First-principles data

Crystal, Symmetry, Functional, Result
Ca2Cu2GaMg3, Cm, DFT-r2SCAN, Vzz(Ga) 5.10 ×10²¹ V/m²; asymmetry parameter of the electric field gradient at Ga 0.61; magnitude of e²qQ/h at the Ga site 21.1 MHz; highest-frequency Ga NQR line 11.2 MHz
KO11V6, P2_1, r2SCAN+U, energy above the hull (EAH) 10 meV/atom; mass per unit volume 4.52 g/cm3
Si2VZr2, P4/mbm, DFT-r2SCAN, modulus of rigidity (G) 99.2 GPa; elastic modulus (E) 242 GPa; Poisson's ratio (μ) 0.22; mass per unit volume 5.62 g/cm3; B 144 GPa; elastic anisotropy index Aᵁ 0.44
Mg30NiFeO32, P4/mmm, r2SCAN+U shifted to the HSE06 gap, refractive index extrapolated to infinite wavelength 1.73; clamped-ion dielectric permittivity ε(∞) 3.00; refractive index at 589 nm 1.75; double refraction at long wavelengths 0.013; 589 nm birefringence 0.017; Abbe number 52
Ca2Pd3AgAl4, P-4m2, DFT-r2SCAN, volume-normalized absorption cross section of a small nanosphere in water (400–700 nm) 34 μm²/μm³; volume-normalized absorption cross section of a small nanosphere in water (700–1350 nm) 2.8 μm²/μm³
SrPd3Tl2, P6/mmm, DFT-r2SCAN, PDOS(EF) of strontium 4d orbitals per eV per atom of Sr 0.16; PDOS(EF) of palladium 4d orbitals per eV per atom of Pd 0.14; PDOS(EF) of thallium 6s orbitals per eV per atom of Tl 0.038; PDOS(EF) of thallium 6p orbitals per eV per atom of Tl 0.31
Ca2EuI6, C2/m, r2SCAN+rVV10, me* 0.64 m_e
Y4Ir2InGe4, C2/m, DFT-r2SCAN, bare Drude plasma energy 2.40 eV; lowest of the three principal unscreened plasma energies 2.10 eV; energy of the lowest plasmon mode 15.42 eV; solar energy absorption of an opaque layer 49 %; VLT (10 nm film) 24 %; spectral width of the hyperbolic regime 0.00 eV
CrRuTaV, F-43m, DFT-r2SCAN, density of states at the Fermi level 0.32 per eV per atom
AgBaInSe3, P2_1/m, r2SCAN+rVV10, electron effective mass mn* (density of states) 0.18 m_e; effective DOS Nc (T = 300 K) 1.9e+18 cm^-3; energy offset of the second conduction band from the first 0.38 eV; effective mass (holes) 0.90 m_e; mh* (DOS) 1.6 m_e; effective density of states at the valence band edge at room temperature 5.2e+19 cm^-3
N2S3Y4, C2/m, r2SCAN shifted to the HSE06 gap, refractive index extrapolated to infinite wavelength 2.38; clamped-ion dielectric permittivity ε(∞) 5.64; refractive index at 589 nm 2.50; double refraction at long wavelengths 0.037; 589 nm birefringence 0.047; absorption threshold for vertical transitions at α = 1 μm⁻¹ 3.28 eV
Hf3Pt4Sc, Pm, DFT-r2SCAN, PDOS(EF) of scandium 3d orbitals per eV per atom of Sc 0.89; PDOS(EF) of hafnium 5d orbitals per eV per atom of Hf 1.00; PDOS(EF) of platinum 5d orbitals per eV per atom of Pt 0.13